{"formula": "MoSi2/InAlP2 (001) interface", "xc": "r2SCAN with HSE06 band edges", "remark": "this method failed a lab check: a barrier's change between two contacts on one III–V crystal; this method failed a lab check: a barrier's change between two nitrides or other such compounds on Si or Ge", "n-SBH [eV]": 1.22, "p-SBH [eV]": 1.01}
{"formula": "cubic Ca (100)/monoclinic ZrSe3 (001) contact", "xc": "r2SCAN+rVV10 with HSE06 band edges", "remark": "this method failed a lab check: a barrier's change between two metals on one substrate", "n-SBH [eV]": -0.00324, "p-SBH [eV]": 0.950}
{"formula": "cubic Cu3TaS4 (110) with a hexagonal WS2 (0001) overlayer", "xc": "r2SCAN+rVV10 with HSE06 band edges", "VBO (film relative to the substrate) [eV]": -0.228, "CBO (film relative to the substrate) [eV]": -1.57}
{"formula": "fcc Au (110)/chalcopyrite MgGeAs2 (110) contact", "xc": "r2SCAN+rVV10 with HSE06 band edges", "remark": "this method failed a lab check: a barrier's change between two metals on one substrate", "n-SBH [eV]": 0.724, "p-SBH [eV]": 0.789}
{"formula": "cubic ZrRu (100)/tetragonal InGaAs2 (100) [zincblende (110)] interface, fit 4", "xc": "r2SCAN+rVV10", "remark": "this method failed a lab check: work of separation", "interface separation energy [J m⁻²]": 2.88}
{"formula": "hexagonal WN (10-10)/orthorhombic CaZrO3 (010) interface, fit 2", "xc": "r2SCAN+rVV10", "remark": "this method failed a lab check: work of separation", "interface separation energy [J m⁻²]": 1.45}
{"formula": "TaN (10-10) (P-6m2)/tetragonal Cu2HgSiTe4 (001) interface", "xc": "r2SCAN+rVV10", "minimum interfacial distance [Å]": 1.97, "interfacial dipole shift [eV]": 0.781}
{"formula": "interface between In3Zr and amorphous ZrO2", "xc": "DFT (r2SCAN)", "remark": "a learned potential made the glass; this method failed a lab check: effective work function on HfO₂", "effective workfunction Φ_eff [eV]": 3.91}